Calculated properties

crystal & space group & case & method & mass-weighted displacement ΔQ between the charge states (0/-1) [amu^½ Å] & largest displacement of an atom between the charge states (0/-1) [Å] \\
\hline
HfZrO$_{4}$ & Pc, no. 7 & O vacancy neighboring substitutional Sc on the Hf site (VO–ScHf), on the O sublattice with 2 Hf and 2 Zr neighbours, average bond length 2.19 Å, total magnetization 1 μB for q = 0 and 0 μB for q = -1, in a metastable structure at q = 0 & HSE & 2.41 & 0.11 \\